Q: What does DFT-PBE give for MgSn3 (space group Cmmm) (on the lattice of MgIn3) (remark: doubtful: the k-mesh, or the interpolation on it, may be too coarse)?
A: The density of states within about 0.2 eV of the Fermi energy is 0.517 states/eV per atom and the ⟨v_F⟩ is 8.913 10⁵ m/s.

Task: estimate the optB88-vdW result for TaSn2S3Se3 (space group P3m1) (at 1 GPa).
Answer: density of states within about 0.2 eV of the Fermi energy 0.279 states/eV per atom

Q: What does revPBE give for ScZnTlC2 (space group P-4m2) (at 20 GPa) (remark: doubtful)?
A: The density of states within about 0.2 eV of the Fermi energy is 0.061 states/eV per atom.

Task: estimate the optB88-vdW result for TaNbP2 (space group P-6m2).
Answer: density of states within about 0.2 eV of the Fermi energy 0.220 states/eV per atom

Q: What does PBE+D3(BJ) give for ZrBr (space group R-3m) (+0.8% biaxial strain in the (0001) plane) (remark: doubtful)?
A: The density of states within about 0.2 eV of the Fermi energy is 0.188 states/eV per atom.

Task: estimate the r2SCAN+D3(BJ) result for Sn6PbSi3 (space group Cm) (-4.5% uniaxial strain along [100], other dimensions held).
Answer: density of states within about 0.2 eV of the Fermi energy 0.025 states/eV per atom

Task: estimate the DFT-PBE result for InBi (space group P4/nmm) (+1.5% biaxial strain in the (001) plane, other dimensions held).
Answer: density of states within about 0.2 eV of the Fermi energy 0.309 states/eV per atom

Task: estimate the DFT-PBEsol result for Sr2Tl2NP (space group Pmmm) (at 2 GPa).
Answer: density of states within about 0.2 eV of the Fermi energy 0.500 states/eV per atom

Q: What does DFT-PBEsol give for W4CrN5 (space group I4/m) (at 3 GPa)?
A: The density of states within about 0.2 eV of the Fermi energy is 0.302 states/eV per atom and the highest spin magnetic moment among all atomic sites is 2.763 μ_B.

Q: What does r2SCAN+D3(BJ) give for ReSTe (space group R3m)?
A: The density of states within about 0.2 eV of the Fermi energy is 0.754 states/eV per atom and the ⟨v_F⟩ is 3.105 10⁵ m/s.

Task: estimate the DFT (r2SCAN) result for AgO (space group P4_2/mmc) (-0.8% biaxial strain in the (001) plane).
Answer: density of states within about 0.2 eV of the Fermi energy 0.447 states/eV per atom, ⟨v_F⟩ 3.508 10⁵ m/s, strain energy 0.785 meV atom⁻¹ and average in-plane normal stress (+ tensile, − compressive) -0.855 GPa

Task: estimate the DFT-PBE result for WTiO4 (space group Cmmm) (+2% biaxial strain in the (010) plane).
Answer: density of states within about 0.2 eV of the Fermi energy 0.692 states/eV per atom, strain energy 15.02 meV atom⁻¹ and average in-plane normal stress (+ tensile, − compressive) 10.63 GPa